zinc-blende ZnSe [F-43m], +1.6% biaxial strain in the (001) plane by HSE06@PBE => theoretical Eg (direct) 2.221 eV; vs expt.: unstrained ZnSe (zincblende, F-43m): band gap = 2.7 eV (298 K)
YScAlN3 [P3m1, trigonal], biaxially strained by -2% in the (0001) plane by DFT-LDA => theoretical Eg (direct) 1.295 eV
SrMg2Bi2 [P-3m1, trigonal] by GW (G₀W₀@LDA) => theoretical Eg (direct) 1.075 eV
antifluorite Na2Se by DFT-LDA => theoretical Eg (direct) 2.034 eV